crystal & method & migration energy Em [eV] & binding energy to the trap [eV] \\
\hline
dissolved hydrogen in copper containing 10 parts per million titanium at 500 °C & LDA & 0.406 & 0.118 \\